Simulation summary

HfZrO4 in Pc, Ta_Hf-F_O complex, polar orthorhombic phase, Hf and Zr in alternate (001) planes, charge -1, spin 1/2, on the O site with 2 Hf and 2 Zr at a mean 2.19 Å, about C1 symmetry, nucleus: Hf with 7 O at 2.09 to 2.29 Å, 3.32 Å from the atom with the most spin
functional: HSE06
remark: this charge is never the stable one
net spin on the atom (in its Voronoi cell): 0.039 electrons
net p spin on the atom (in its PAW sphere): 0.001 electrons
net d spin on the atom (in its PAW sphere): 0.027 electrons

monoclinic HfO2 in P2_1/c, Y_Hf-C_O complex, charge 0, spin 1/2, on the O site with 3 Hf at a mean 2.08 Å, about C1 symmetry, nucleus: Y with 6 O at 2.16 to 2.35 Å and 1 C at 2.83 Å, part of the defect, 2.83 Å from the atom with the most spin
functional: PBEsol on HSE06 geometries
net spin on the atom (in its Voronoi cell): 0.004 electrons

zinc-blende GaP in F-43m, S_P-S_P complex, charge +1, spin 1/2, about C2v symmetry, nucleus: P with 4 Ga at 2.35 to 2.36 Å, 9.7 Å from the atom with the most spin, mean of 4 alike
functional: r²SCAN on HSE06 geometries
remark: this charge is never the stable one
net spin on the atom (in its Voronoi cell): 0.002 electrons

monoclinic ZrO2 in P2_1/c, Cr_Zr center, charge 0, spin 1, about C1 symmetry, nucleus: Zr with 7 O at 2.04 to 2.28 Å, 3.1 Å from the atom with the most spin
functional: PBEsol on HSE06 geometries
net spin on the atom (in its Voronoi cell): 0.008 electrons

hexagonal La2O3, Sr_La-Si_La complex, charge +1, spin 1/2, about C1 symmetry, nucleus: Si with 4 O at 1.65 to 1.67 Å, part of the defect, 3.4 Å from the atom with the most spin
functional: HSE06
remark: a lower, rearranged state exists
net spin on the atom (in its Voronoi cell): -0.001 electrons
net p spin on the atom (in its PAW sphere): -0.001 electrons
net d spin on the atom (in its PAW sphere): 0.001 electrons

alpha-Al2O3 in R-3c, Co_Al center, charge +1, spin 1/2, about C3 symmetry, nucleus: Co with 6 O at 1.86 to 1.90 Å, part of the defect and with the most spin
functional: HSE06
net spin on the atom (in its Voronoi cell): 1.085 electrons
net s spin on the atom (in its PAW sphere): 0.007 electrons
net p spin on the atom (in its PAW sphere): 0.018 electrons
net d spin on the atom (in its PAW sphere): 1.056 electrons

ZB InP, Ga_P center, charge -1, spin 1/2, about C1 symmetry, nucleus: P with 4 In at 2.55 to 2.62 Å, 4.09 Å from the atom with the most spin
functional: r²SCAN on HSE06 geometries
net spin on the atom (in its Voronoi cell): 0.057 electrons

bixbyite Y2O3, Al_Y center, charge -1, spin 1/2, on the Y site with 6 O at a mean 2.28 Å, about C1 symmetry, nucleus: Y with 6 O at 2.22 to 2.47 Å, 3.77 Å from the atom with the most spin
functional: HSE06
net spin on the atom (in its Voronoi cell): 0.185 electrons
net s spin on the atom (in its PAW sphere): 0.011 electrons
net p spin on the atom (in its PAW sphere): 0.033 electrons
net d spin on the atom (in its PAW sphere): 0.079 electrons
net f spin on the atom (in its PAW sphere): 0.004 electrons

4H-SiC in P6_3mc, Ti_Si-Cl_C complex, 4H polytype, charge +2, spin 1/2, on the quasi-cubic site of C and the quasi-cubic site of Si, about Cs symmetry, nucleus: C with 4 Si at 1.86 to 1.89 Å, 4.02 Å from the atom with the most spin, mean of 2 alike
functional: r²SCAN on HSE06 geometries
net spin on the atom (in its Voronoi cell): 0.011 electrons

diamond-cubic Ge, S_Ge-Bi_Ge complex, at the measured lattice, charge 0, spin 1/2, about Cs symmetry, nucleus: Bi with 3 Ge at 2.69 to 2.72 Å, part of the defect, 3.58 Å from the atom with the most spin
functional: DD-PBE0 on HSE06 geometries
remark: this charge is never the stable one; sensitive to the k-mesh
net spin on the atom (in its Voronoi cell): 0.021 electrons

sinoite (Si2N2O), O_N-Al_Si complex, charge -1, spin 1/2, about C1 symmetry, nucleus: Al with 2 O at 1.71 to 1.74 Å and 2 N at 1.83 to 1.84 Å, part of the defect, 3.65 Å from the atom with the most spin
functional: HSE06
remark: this charge is never the stable one
net spin on the atom (in its Voronoi cell): 0.000 electrons

zinc-blende SiGe, Ta_Si center, an ordered alloy, charge -1, spin 1, about Td symmetry, nucleus: Si with 4 Ge at 2.40 Å, 6.8 Å from the atom with the most spin, mean of 12 alike
functional: r²SCAN on HSE06 geometries
net spin on the atom (in its Voronoi cell): 0.001 electrons

diamond cubic Si in Fd-3m, Cl_i center, charge 0, spin 1/2, about C2 symmetry, nucleus: Si with 4 Si at 2.35 to 2.36 Å, 4.46 Å from the atom with the most spin, mean of 2 alike
functional: HSE06
remark: the cell is far too small for this state; sensitive to the k-mesh
net spin on the atom (in its Voronoi cell): 0.004 electrons
net s spin on the atom (in its PAW sphere): 0.002 electrons

zinc-blende GaAs in F-43m, As on Ga's site next to Ga on As's site, charge -1, spin 1/2, about C3v symmetry, nucleus: Ga with 1 Ga at 2.39 Å and 3 As at 2.47 to 2.50 Å, 4.63 Å from the atom with the most spin, mean of 3 alike
functional: r²SCAN on HSE06 geometries
remark: this charge is never the stable one
net spin on the atom (in its Voronoi cell): 0.003 electrons

cubic diamond (C), V_C-Ge_C complex, charge -1, spin 1/2, about C2h symmetry, nucleus: C with 3 C at 1.51 to 1.54 Å and 1 Ge at 2.00 Å, 2.74 Å from the atom with the most spin, mean of 2 alike
functional: r²SCAN on HSE06 geometries
net spin on the atom (in its Voronoi cell): -0.011 electrons

alpha-GaN, V_N-Sc_Ga complex, charge -1, spin 1, about Cs symmetry, nucleus: Sc with 3 N at 2.11 to 2.13 Å, part of the defect and with the most spin
functional: PBEsol on HSE06 geometries
remark: the ground state is unsure
net spin on the atom (in its Voronoi cell): 0.452 electrons

InGaZnO4 in P2/m, Co_Ga center, Ga and Zn ordered in rows, charge -1, spin 3/2, about Cs symmetry, nucleus: Co with 5 O at 2.00 to 2.26 Å, part of the defect and with the most spin
functional: PBEsol on HSE06 geometries
net spin on the atom (in its Voronoi cell): 2.576 electrons

beta-Si3N4, Hg_Si center, charge +1, spin 3/2, about C1 symmetry, nucleus: Si with 4 N at 1.71 to 1.74 Å, 1.74 Å from the atom with the most spin, the higher in isotropic coupling's size of 2 such
functional: PBEsol on HSE06 geometries
remark: the ground state is unsure
net spin on the atom (in its Voronoi cell): 0.004 electrons

hafnon (HfSiO4), N_O-N_O complex, charge -1, spin 1/2, about C1 symmetry, nucleus: Hf with 2 N at 2.03 to 2.24 Å and 6 O at 2.15 to 2.36 Å, 2.24 Å from the atom with the most spin
functional: DD-PBE0 on HSE06 geometries
remark: this charge is never the stable one
net spin on the atom (in its Voronoi cell): -0.020 electrons

α-quartz SiO2, Sn_Si-Al_Si complex, charge 0, spin 1/2, about C1 symmetry, nucleus: Si with 4 O at 1.61 to 1.62 Å, 3.68 Å from the atom with the most spin
functional: DD-PBE0 on HSE06 geometries
remark: HSE06, which gave the structure, may spread the hole too far
net spin on the atom (in its Voronoi cell): 0.000 electrons

bixbyite In2O3 in Ia-3, Ag on In's site, charge -1, spin 1/2, on the In site with 6 O at a mean 2.19 Å, about C2 symmetry, nucleus: Ag with 6 O at 2.12 to 2.52 Å, part of the defect and with the most spin
functional: HSE06
net spin on the atom (in its Voronoi cell): 0.512 electrons
net s spin on the atom (in its PAW sphere): -0.006 electrons
net p spin on the atom (in its PAW sphere): -0.004 electrons
net d spin on the atom (in its PAW sphere): 0.536 electrons

β-Ga2O3, Ag_Ga center, charge +1, spin 1/2, on the Ga site with 6 O at a mean 2.00 Å, about C1 symmetry, nucleus: Ag with 6 O at 1.98 to 2.22 Å, part of the defect, 2.15 Å from the atom with the most spin
functional: r²SCAN on HSE06 geometries
net spin on the atom (in its Voronoi cell): 0.316 electrons